## Nb2Ta9HfC6 [P31m]
phonons alone in r2SCAN, at 300 K results
electron mean free path λ at 300 K (r2SCAN): 15.0 nm

## Ta3TiC2N2 [R-3m]
phonons alone in r2SCAN, at 300 K results
electron mean free path λ at 300 K (r2SCAN): 1.9 nm

## Tm2Au2Sn [P42/mnm]
phonons alone in r2SCAN, at 300 K results
electron mean free path λ at 300 K (r2SCAN): 10.2 nm

## Ti2NbGaH [P4/mmm]
phonons alone in r2SCAN, at 300 K results
electron mean free path λ at 300 K (r2SCAN): 2.1 nm

## Ga2In7Ni9 [P6/mmm]
phonons alone in r2SCAN, at 300 K results
electron mean free path λ at 300 K (r2SCAN): 18.6 nm

## NiAs-type SnPt [P63/mmc]
phonons alone in r2SCAN, at 300 K results
electron mean free path λ at 300 K (r2SCAN): 14.4 nm

## Al3ZnCuCa [P-6m2]
phonons alone in r2SCAN, at 300 K results
electron mean free path λ at 300 K (r2SCAN): 14.6 nm

## SrCu9Ge4 [I4/mcm]
phonons alone in r2SCAN, at 300 K results
electron mean free path λ at 300 K (r2SCAN): 15.1 nm

## Al6Zn8Cu3Sr2 [R-3m]
phonons alone in r2SCAN, at 300 K results
electron mean free path λ at 300 K (r2SCAN): 12.6 nm

## C54 titanium disilicide
phonons alone in r2SCAN, at 300 K results
electron mean free path λ at 300 K (r2SCAN): 12.2 nm

## Al2CuNi [Fm-3m]
phonons alone in r2SCAN, at 300 K results
electron mean free path λ at 300 K (r2SCAN): 22.2 nm

## Sc3GeSe2 [Immm]
phonons alone in r2SCAN, at 300 K results
electron mean free path λ at 300 K (r2SCAN): 10.3 nm

## ZrSi2 [P42/nmc]
phonons alone in r2SCAN, at 300 K results
electron mean free path λ at 300 K (r2SCAN): 13.0 nm

## MgAgAl [Cmcm]
phonons alone in r2SCAN, at 300 K results
electron mean free path λ at 300 K (r2SCAN): 15.2 nm

## LuHfN2 [R-3m]
phonons alone in r2SCAN, at 300 K results
electron mean free path λ at 300 K (r2SCAN): 9.6 nm

## Ir8MgSc4Lu3 [Pm-3m]
phonons alone in r2SCAN, at 300 K results
electron mean free path λ at 300 K (r2SCAN): 86.2 nm

## InSc2N [P63/mmc]
phonons alone in r2SCAN, at 300 K results
electron mean free path λ at 300 K (r2SCAN): 6.6 nm

## MgDyB4 [Cmmm]
phonons alone in r2SCAN, at 300 K results
electron mean free path λ at 300 K (r2SCAN): 21.4 nm

## V5C2 [C2/c]
phonons alone in r2SCAN, at 300 K results
electron mean free path λ at 300 K (r2SCAN): 3.7 nm

## Sc6GeSe5 [C2/m]
phonons alone in r2SCAN, at 300 K results
electron mean free path λ at 300 K (r2SCAN): 5.5 nm

## Ni3PtZn4 [Pmmm]
phonons alone in r2SCAN, at 300 K results
electron mean free path λ at 300 K (r2SCAN): 26.7 nm

## Mo2WKTe3 [P21/m]
phonons alone in r2SCAN, at 300 K results
electron mean free path λ at 300 K (r2SCAN): 3.4 nm

## Cu3InS4 [I-42m]
phonons alone in r2SCAN, at 300 K results
electron mean free path λ at 300 K (r2SCAN): 6.3 nm